cubic Gd3Ga5O12 in Ia-3d, no. 230, nickel interstitial defect (Ni_i); r2SCAN; V(host + one Ni atom) − V(host) 16.2 Å^3; M_tot(host cell + one Ni atom) − M_tot(host cell) 0.00 μ_B